Computed values

crystal, case, theory, remark, ¹⁷O quadrupole coupling constant (C_Q) [MHz], asymmetry parameter of the nuclear quadrupole interaction
InGaZnO₄ in the amorphous phase, "O atom (bonded to 1 In, 1 Ga and 2 Zn; 2.85 Å from the defect) at interstitial H (charge -1; as a hydroxyl; nearest metals Zn at 2.4 Å, Zn at 2.5 Å, In at 2.6 Å, Zn at 3.0 Å and Ga at 3.4 Å)", DFT-r2SCAN, "such values missed their lab check; a learned potential made the glass; metals trap two of the electrons, and in HSE06 such forms are almost never as stable as charge +1", -2.44, 0.75